Calculated properties

Task: estimate the r²SCAN result for the 48 Zn atoms in a-Ga-Zn-O (cation ratio Ga:Zn = 1:2) (quenched structure 7, no defects) (remark: not checked against measurements; a learned potential made the glass).
Answer: Zn 1s XPS binding energy shift from the all-Zn average (initial-state approximation, mean of the 45 sites coordinated to 4 O) -0.03 eV